- CuZn₂AlS₄ (space group I4̄, No. 82): PET-OMAD-S (machine-learned potential) C44 47.00 GPa, ν_H 0.319, speed of sound (longitudinal, polycrystalline) 5.680 km/s, polycrystalline transverse sound velocity 2.928 km/s, Debye temperature (elastic) 368.3 K
- PdNi2InSb (space group P3m1): MACE-MPA-0 (machine-learned potential) C44 44.88 GPa, ν_H 0.335, speed of sound (longitudinal, polycrystalline) 4.265 km/s, polycrystalline transverse sound velocity 2.124 km/s, Debye temperature (elastic) 276.9 K